First-principles data

PET-OMat-S (machine-learned potential) run on Pd4AuLu in F-43m finished: bulk modulus = 137 GPa
DFT (LDA) run on Ba4Ge2N4Br2ICl in P1 (remark: doubtful) finished: hole effective mass (harmonic mean over directions) = 2.232 m_e
optB88-vdW run on MoNbTaZrS8 in Cm finished: density of states within about 0.4 eV of the Fermi energy = 0.547 states/eV per atom
PBEsol+DMFT run on MoSi2-type AlCr2, at 4 GPa finished: maximum PM-phase persistent d-shell moment = 0.263 μB, largest equal-time local magnetic moment of any d shell = 1.937 μB, QP mass enhancement = 1.316
DFT-PBEsol run on Co2PdAsTe in P21/m finished: volume = 16 A^3/atom
DFT (LDA) run on CrSn4C5 in P3m1 (remark: doubtful: it includes the strain energy of another functional's geometry) finished: E_f = 0.9 eV/atom
hybrid DFT (HSE06) run on rock-salt SrO, +3% biaxial strain in the (110) plane, other dimensions held finished: average nearest-neighbor distance ⟨dNN⟩ = 2.622 angstrom, minimum first-shell distance around O = 2.622 angstrom, longest O–X distance (X = first-shell neighbor) = 2.661 angstrom
DFT (LDA) run on SiH3F in P21/c, +0.75% shear strain between [001] and [010] (remark: doubtful) finished: hole effective mass (harmonic mean over directions) = 2.385 m_e
hybrid DFT (HSE06) run on Ag2Zn3Ga3 in R32 finished: computed band gap = 0.0 eV
SCAN+rVV10 run on UPtAs2 in P4/nmm (remark: doubtful: it includes the strain energy of another functional's geometry) finished: E_f = -0.6 eV/atom
DFT (LDA) run on Cd2GeSe4 in Ama2 (remark: doubtful: it includes the strain energy of another functional's geometry) finished: energy relative to the ordered I-42m structure = 86.78 meV per atom
hybrid DFT (HSE06) run on Co2B in I4/mcm, +1% uniaxial strain along [110], other dimensions held finished: computed band gap = 0.0 eV; vs experiment: unstrained Co2B (I4/mcm): band gap = 0 eV (a metal, no gap)